DFT results

Co2NiSi6 [Immm] by r²SCAN -> B0 193 GPa